First-principles data

At the DD-RSH-CAM level, Sr at the In position in zinc blende InAs in F-43m (remark: spin-orbit coupling matters here, and is left out; this method missed its lab check) shows an E(-1/0) - E<sub>VBM</sub> of 0.29 eV and an E<sub>CBM</sub> - E(-1/0) of 0.24 eV.
At the r2SCAN+rVV10 level, an orthorhombic (Pca2_1) HfO<sub>2</sub>(001) ferroelectric capacitor with B-terminated ZrB<sub>2</sub>(0001) electrodes at zero bias (8 cation planes thick, AlB2-type ZrB2 strained to fit the film, abrupt single-domain model, polarization counted from cubic fluorite, planes counted from the interface that the polarization points away from) (remark: not checked against measurements) shows a g(E<sub>F</sub>) for cation layer 1 of 0.045 per eV per cation, a g(E<sub>F</sub>) for cation layer 2 of 0.0016 per eV per cation, a g(E<sub>F</sub>) for cation layer 3 of 9.1e-05 per eV per cation, a g(E<sub>F</sub>) for cation layer 4 of 1e-05 per eV per cation, a g(E<sub>F</sub>) for cation layer 5 of 2e-05 per eV per cation and a g(E<sub>F</sub>) for cation layer 6 of 0.00024 per eV per cation.
At the r2SCAN+rVV10 level, a free-standing (101) film of 5 cation layers cut from tetragonal (P42/nmc) ZrO2 (indexed on a 3.6 × 3.6 × 5.2 Å cell, 1×2 cell, bare) (remark: this method missed its lab check) shows a cation interlayer relaxation Δd_1,2 vs. bulk (counted from the surface inward, top and bottom averaged) of -1.4 % and a cation interlayer relaxation Δd_2,3 vs. bulk (counted from the surface inward, top and bottom averaged) of -0.1 %.
According to r2SCAN, an O atom (bonded to 1 In and 2 Zn; 3.50 Å from the defect) at interstitial H (charge -1; as H on metal; nearest metals Zn at 1.7 Å, In at 1.8 Å, In at 3.1 Å, Zn at 3.1 Å and In at 3.3 Å) in a-InZnO (In:Zn = 1:1) (remark: not checked against measurements; a learned potential made the glass; usually not the lowest form at this charge; includes a lasting rearrangement of the glass; without the cell's charged background, about 0.2 eV higher per unit of positive charge; with the core hole its sign may differ) has an initial-state O 1s core-level binding energy shift relative to the O average in the defect-free film of -0.70 eV and an initial-state O 1s core-level binding energy shift relative to the same atom in the defect-free structure of 0.20 eV.
According to r2SCAN molecular dynamics, the recoil ejection of GeCl from the surface of Si0.5Ge0.5(100)-(2×1), with one Cl on each dimer atom (kick along the outward normal to the group GeCl as a whole, which has 1 Ge-Ge and 2 Ge-Si bonds to the surface and whose Ge lies 2.07 Å below the highest atom, 1.22 nm² cell at 0 K, one trajectory after a recoil of 7.664 eV) has an out-of-plane translational kinetic energy of the GeCl group at time 156.27 fs of 1.15 eV and an out-of-plane translational kinetic energy of the GeCl group at time 192.04 fs of 0.91 eV.
According to harmonic transition-state theory on optB88-vdW//rev-vdW-DF2, the decomposition of surface-bound CH<sub>2</sub>NH to surface-bound CH<sub>2</sub> and NH on aluminum-terminated RuAl(100) (remark: the same calculation in rev-vdW-DF2 missed its lab check on barriers) has a log10(k<sub>1</sub>/s⁻¹), forward step, T = 200 °C of 0.6, a log10(k<sub>1</sub>/s⁻¹), forward step, T = 300 °C of 3.0, a log10(k<sub>1</sub>/s⁻¹), forward step, T = 400 °C of 4.6, a log10 of the reverse rate constant in s⁻¹ at 300 °C, per site at unit coverages of 2.8 and a log10 of the fraction of gas-phase collisions with the surface that lead to reaction at 300 °C of -0.1.
According to rev-vdW-DF2, Ni(Me-amd)2 adsorbed on Si-terminated NiSi2(111) (Me-amd: N,N'-dimethylacetamidinate) has a shortest Ni–Si bond length between adsorbate and surface of 2.30 Å, a shortest bond between an Ni atom of the adsorbate and an Ni atom of the surface of 2.45 Å, a shortest N–Si bond length between adsorbate and surface of 1.80 Å, a longest intra-adsorbate C-N bond length of 1.47 Å, an adsorbate C–C bond length of 1.51 Å and a longest intra-adsorbate Ni-N bond length of 1.97 Å.
At the harmonic transition-state theory on RPBE//rev-vdW-DF2 level, the reaction CH3C(CH2)CH2* → tmm* + H* on Si-terminated tetragonal WSi2(112) (tmm: trimethylenemethane) shows a log10(k<sub>1</sub>/s⁻¹), forward step, T = 200 °C of 3.8, a log10(k<sub>1</sub>/s⁻¹), forward step, T = 300 °C of 5.4, a log10(k<sub>1</sub>/s⁻¹), forward step, T = 400 °C of 6.5 and a log10 of the reverse rate constant in s⁻¹ at 300 °C, per site at unit coverages of 1.9.
According to PBEsol ΔSCF on r2SCAN+rVV10 geometries, a C atom (in C2H5O; bonded to 3 H and C) of reacted MeCHO (turned into C2H5O (with H from the slab, on Ru)) on Ru(0001), with a full layer of H in fcc hollows (coverage 0.99 per nm²) (remark: other products may be lower; the hole is probably overscreened in this small cell) has a BE(C 1s) relative to the Fermi edge with single-line experimental calibration of 284.86 eV.
According to LAK on r2SCAN geometries, a Zn atom (neighbours O at 1.93, 1.98, 2.01 and 2.08 Å; H at 1.70 Å; nearest metal In at 2.92 Å; 1.7 Å from the defect) at interstitial H (charge 0; as H on metal; nearest metals Zn at 1.7 Å, In at 2.5 Å, In at 2.7 Å, Zn at 2.9 Å and In at 3.1 Å) in a-In–Ga–Zn–O with cation ratio In:Ga:Zn = 4:1:1 (remark: a learned potential made the glass; the structure isn't a minimum in HSE06; this form is never the stable one in HSE06) has a s contribution to the local spin moment in the PAW sphere of -0.013 electrons, a p spin population ρ<sub>p</sub> inside the atom's PAW sphere of -0.004 electrons and a local d spin magnetization in the PAW sphere of 0.078 electrons.
According to HSE06, Au on Hf's site in monoclinic HfO2 in P21/c (net spin 0 μB at charge +1 and 1 μB at charge 0, in a metastable form at charge 0) (remark: one charge is never the lowest (negative U)) has a ΔQ (+1/0) of 2.25 amu^½ Å and a maximum displacement of any atom between the q = +1 and q = 0 geometries of 0.25 Å.
According to r2SCAN, a Ga atom (bonded to 5 O; 2.06 Å from the defect) at an O vacancy holding one H (charge +1; as H on metal; the missing O was bonded to 1 In and 2 Ga; nearest metals Ga at 2.1 Å, Ga at 2.5 Å, In at 3.1 Å, Ga at 3.2 Å and Ga at 3.6 Å) in a-InGaO (In:Ga = 2:1) (remark: such values missed their lab check; a learned potential made the glass; the sign means little, as η is near 1) has a ⁷¹Ga C_Q of -9.6 MHz and an EFG tensor asymmetry of 0.94.
According to PBEsol + Kubo-Greenwood, anti-site disordering in OsAl intermetallic in Pm-3m (long-range order parameter 0.75, where 1 is ordered and 0 random, atoms at rest, averaged over directions) (remark: not checked against measurements; run without spin, though such a defect may be magnetic; spin-orbit coupling, which is left out, would probably raise it) has a ρ<sub>res</sub> of 143 uOhm cm.
According to r2SCAN, Rh in Fm-3m (in tension along [110], other stresses relaxed) has a strain perpendicular to both the pulling direction and [001] at 1% axial extension of -0.1 %, a strain perpendicular to both the pulling direction and [001] at 2.5% axial extension of -0.2 %, a strain perpendicular to both the pulling direction and [001] at 5% axial extension of -0.4 %, a strain perpendicular to both the pulling direction and [001] at 7.5% axial extension of -0.7 %, a strain perpendicular to both the pulling direction and [001] at 8.8% axial extension of -0.8 % and a strain perpendicular to both the pulling direction and [001] at 10% axial extension of -1.0 %.
At the optB88-vdW//rev-vdW-DF2 level, CH3CH(CH3)O adsorbed on Mo(110) (remark: the same calculation in rev-vdW-DF2 missed its lab check) shows a reaction energy to form it from the gases CH<sub>4</sub>, H<sub>2</sub>O and H<sub>2</sub> of 0.10 eV.
At the r2SCAN level, SnO2 (P42/mnm) with Mo on 4.17% of the Sn sites (1.1×10²¹ cm⁻³) (periodic array of neutral dopants, at the undoped r2SCAN lattice, no spin-orbit coupling) (remark: the same calculation in HSE06 missed its lab check; dopant states pin the Fermi level, so the carrier count is an estimate) shows a rigid-band blue shift of the absorption edge of the undoped host at the same electron density of 0.328 eV, an optical effective mass of the undoped host in the rigid-band approximation at the same electron concentration of 0.256 m₀ and a bare plasma frequency ω<sub>p</sub> of the pristine host under rigid-band n-type doping to the same carrier density of 0.658 eV.